Calculated properties

compound, symmetry, case, functional, remark, result
RbSnCl2I, P-1, "(110) surface, 9.2 Å film", r2SCAN, -, "calculated direct gap E_g,dir 3.605 eV"
CaIr2B2, -, "(010) slab, approximately 9 Å thick", HSE06, -, calculated bandgap 0.00 eV
MgZrPd2, P4/mmm, "neutral palladium monovacancy (V_Pd), 32-site supercell, all Δμ = 0 relative to the elemental phases", PET-OMAD-S (machine-learned potential), -, formation energy 1.93 eV
C15 ScNi2, -, "scandium-site niobium (Nb_Sc), 1 of 8 replaced", PBEsol, -, substitutional energy 1.23 eV
Pb4SnSSe4, C2/m, "(010) surface, 8.5 Å film", PBEsol, -, CBM depth below vacuum 3.66 eV
Pt2AgSn4, R-3m, "tin-site aluminum (Al_Sn) (4-fold site), 1 of 16 replaced", rev-vdW-DF2, -, electronic density of states near the Fermi level (within about 0.4 eV) 0.359 states/eV per atom
Ag3Cu, -, "(110) film, about 8 Å thick ({100} on the underlying cubic axes), with Au for the outermost Ag", r2SCAN, -, calculated bandgap 0.00 eV
SnGe4, Imma, -, r2SCAN, -, cell parameter a 4.139 Å; unit-cell parameter b 4.139 Å; unit-cell edge length c 29.40 Å
HfTaSe2Te2, P-1, "neutral tellurium monovacancy (V_Te) (next to 1 Hf and 2 Ta), 24-site supercell, all Δμ = 0 relative to the elemental phases", PET-MAD-S 1.6 (machine-learned potential), doubtful: it includes the strain energy of another functional's geometry, formation energy 2.21 eV
Mg3Hf2TiN6, C2/m, "(100) slab, d_slab = 6.6 Å", HSEsol, -, calculated bandgap 1.82 eV
Cu2AlGaSeTe3, Cm, -, sX-LDA, doubtful: it includes the strain energy of another functional's geometry, excess enthalpy over a mechanical mixture of Cm Cu2Ga2SeTe3 and Cm Cu2Al2SeTe3 -2.166 meV per atom
SrMgAg, Pnma, "(100) slab, d_slab = 7.7 Å", HSEsol, doubtful: it includes the strain energy of another functional's geometry, surface energy per unit area 0.69 J/m^2
D022 VAl3, I4/mmm, "aluminum-site gallium (Ga_Al) (site 1 of 2), 1 of 27 replaced", PBEsol, -, substitutional energy 0.01 eV
Ba2SH2, P-3m1, "As substituting for S, 1 in 6", SCAN, -, cell spin magnetic moment 1 μ_B; maximum site-projected spin moment 0.341 μ_B
SrZrCu10, Pmmm, "neutral hydrogen interstitial defect (H_i), calculated in a cell of 24 atoms", HSE06, -, electronic density of states near the Fermi level (within about 0.4 eV) 0.359 states/eV per atom
Mg3Sc4Hf, P4/mmm, "(110) slab, d_slab = 11.4 Å", MGGAC, -, WF 3.43 eV
Zr2VN2, C2/m, "(110) slab, d_slab = 8.2 Å", MS-PBEl, -, WF 2.74 eV
Ag2SnGeBr6, R3, -, optB88-vdW, -, calculated widest band gap in the vicinity of the Fermi level 2.436 eV; calculated electronic gap between occupied and empty levels 2.436 eV
RhSn2, Fm-3m, "(311) slab, d_slab = 11.4 Å", HSE12s, doubtful, WF 4.68 eV
Mg2Pb2SnS5, R-3m, -, MACE-MPA-0 (machine-learned potential), -, volume 22.8 A^3/atom
YCu4P2, P4_2/mnm, "neutral copper on the yttrium site (Cu_Y), calculated in a cell of 28 atoms", HSE06, -, electronic density of states near the Fermi level (within about 0.4 eV) 0.169 states/eV per atom
Rb2LiIrH6, P-3m1, -, PET-OMat-S+D3(BJ) (machine-learned potential), -, heat of formation -0.46 eV/atom
PbTe2, Pnnm, "(001) surface, 4.7 Å film", PET-OMat-S (machine-learned potential), -, surface energy per unit area 0.14 J/m^2
La4N2O3, C2/m, "(010) slab, d_slab = 3.7 Å", r2SCAN+rVV10, -, ionization potential (IP) 2.89 eV
Nb5Se2, I4/mmm, -, LDA, -, electronic density of states near the Fermi level (within about 0.2 eV) 0.793 states/eV per atom
InAl2BN4, P-42m, "indium-site titanium (Ti_In), 1 of 8 replaced", r2SCAN, -, substitutional energy -3.03 eV
NaGeSbO5, C2/c, "germanium-site gallium (Ga_Ge), 1 of 6 replaced", optB88-vdW, -, cell spin magnetic moment 0.997 μ_B; maximum site-projected spin moment 0.207 μ_B
MgTi2Rh3, P4/mmm, -, HSE03, -, electronic density of states near the Fermi level (within about 0.4 eV) 0.584 states/eV per atom
Ba3W2O9, R-3c, "tungsten-site gallium (Ga_W), 1 of 4 replaced", LDA, -, cell spin magnetic moment 3 μ_B; maximum site-projected spin moment 0.478 μ_B
Ru3Ta3Ni2, P4mm, -, PBEsol, -, calculated bandgap 0.00 eV
CsNa2Bi, Fm-3m, -, r2SCAN, -, heat of formation -0.47 eV/atom
BaTeSe, Imm2, "(010) surface, 11.0 Å film", HSE06, doubtful: it includes the strain energy of another functional's geometry, surface energy per unit area 0.32 J/m^2